DFT results

CrPd3 in I4/mmm, (001)-plane biaxial strain: -0.8% / r2SCAN meta-GGA (remark: doubtful) / elastic strain energy 0.884 meV/atom / mean in-plane stress σ∥ (positive = tensile) -1.229 GPa
W2Pt2AlCu in P21/m, (001)-plane biaxial strain: -3% / SCAN / mean density of states in a window of roughly ±0.4 eV centred on EF 0.414 states/eV per atom
InAl5As3P3 in P3m1, -1.5% uniaxial strain along [11-20] / GLLB-SC / harmonic average of the effective mass of holes over crystal directions 0.328 m₀
HfTa2Mn3 in P4/mmm / DFT (PBEsol) / mean density of states in a window of roughly ±0.4 eV centred on EF 0.701 states/eV per atom
Mg3ZnPb2S4Se2 in P1, +1.5% biaxial strain in the (001) plane / DFT (PBEsol) / V/N 26.3 Å^3/atom
Sc4AuAg2Cd in R-3m, +3% axial strain in the [0001] direction / HSE06 hybrid DFT / theoretical bandgap energy 0.00 eV
Cs2Cu2ZrTe4 in C222 / PET-OMat-S (machine-learned potential) (remark: without LO-TO splitting) / highest phonon wavenumber at q = 0 (without LO–TO splitting) 234 1/cm
NiNb in Pm-3m / DFT-LDA / V/N 13.7 Å^3/atom
LiMnBi in P4/nmm / DFT (PBEsol) (remark: doubtful: the gap is so narrow that the bands may be inverted) / CBM effective mass 0.82 m₀
MnFeCo3Ni3 in P4mm, +3.6% biaxial strain in the (001) plane / DFT (PBEsol) / V/N 10.9 Å^3/atom
Ag3In2Sn2 in I4mm, (001)-plane biaxial strain: +2% / PET-OMat-S (machine-learned potential) / V/N 23.3 Å^3/atom
LaScPtNiZn4 in Amm2 / DFT-LDA / mean density of states in a window of roughly ±0.2 eV centred on EF 0.493 states/eV per atom
Ca2Co2CuO5 in Amm2, (001)-plane biaxial strain: +1% / r2SCAN meta-GGA / largest atomic spin magnetic moment 2.329 μ_B / elastic strain energy 1.360 meV/atom / mean in-plane stress σ∥ (positive = tensile) 2.084 GPa
Sr2AlTaO6 in P4/mmm, started as P4/mmm (form 2) / SCAN (remark: doubtful: it includes the strain energy of another functional's geometry) / E − E(P4/mmm, form 1) 8.74 meV/atom
Y6Ir3CoNi2Zn3 in Imm2, -1.5% axial strain in the [001] direction / PET-MAD-S 1.6 (machine-learned potential) / V/N 19.0 Å^3/atom
Sr5BiPO2 in Cm, cell parameters taken from Ba5BiPO2 / HSE06 hybrid DFT / theoretical bandgap energy 1.18 eV
Hg4SSeTe2 in Ama2 / r2SCAN meta-GGA (remark: doubtful) / heat of formation -0.19 eV per atom
Gd2CN2O2 in P-3m1, (0001) biaxial strain, ε∥ = +1.6%, ε⊥ = 0 / DFT (PBEsol) / mean nearest-neighbour distance 1.836 Å / min. Gd–1NN distance 2.286 Å / longest Gd–neighbour distance in the first coordination sphere 2.608 Å
SrZnSi2O6 in R-3 / r2SCAN meta-GGA / theoretical Eg (direct) 4.382 eV
n-decane (C10H22) / r2SCAN+D3(BJ) / theoretical Eg (direct) 7.223 eV
ordered MgSiSb0.5P0.5As in C2 / r2SCAN meta-GGA / harmonic average of the effective mass of holes over crystal directions 0.271 m₀
HfSc2Pt2Ag3 in Amm2, pressure: 10 GPa / r2SCAN+SOC / theoretical bandgap energy 0.00 eV
ordered RbAuSe0.5S2.5 in C2 / DFT (PBEsol) / CBM effective mass 0.53 m₀
Pb4H6Cl10Si4 in P-1, at 1.5 GPa / rVV10 (remark: without LO-TO splitting) / highest phonon wavenumber at q = 0 (without LO–TO splitting) 1724 1/cm
Nb2O5 in Pmma, +1% biaxial strain in the (001) plane / r2SCAN meta-GGA / lattice constant a 7.439 Å / unit-cell edge length b 3.877 Å / cell parameter along the c axis 6.147 Å / D_calc 4.980 g/cm^3 / mean nearest-neighbour distance 1.939 Å / min. O–1NN distance 1.912 Å [expt.: unstrained Nb2O5 (phase not stated): density 4.55 g/cm³]
Y3SiN in Pm-3m, on the lattice of Y3GeN / r2SCAN meta-GGA / mean density of states in a window of roughly ±0.2 eV centred on EF 0.537 states/eV per atom
tetragonal LaVO4 in I41/amd, +2% axial strain in the [100] direction / ωB97X / theoretical Eg (direct) 9.593 eV
Rh2MnSe6 in C2/m / PET-OMat-S (machine-learned potential) / minimum optical phonon frequency ω_min at the Γ point (imaginary modes negative) 81.10 1/cm
Ti3Pd4 in I4/mmm / EAM (force field) (remark: doubtful: the cell is unstable against strain in DFT) / second-order elastic constant C44 79.62 GPa / Poisson's ratio (Hill) 0.408
V3HfCN3 in P4/mmm / DFT (PBEsol) / mean density of states in a window of roughly ±0.2 eV centred on EF 0.742 states/eV per atom / largest atomic spin magnetic moment 0.490 μ_B
SrCu2O2 in I41/amd, (100)-plane biaxial strain: -1% / MACE-MPA-0 (machine-learned potential) / V/N 14.9 Å^3/atom
PdNi2Si2 in I4/mmm / SevenNet-0 (machine-learned potential) / heat of formation -0.43 eV per atom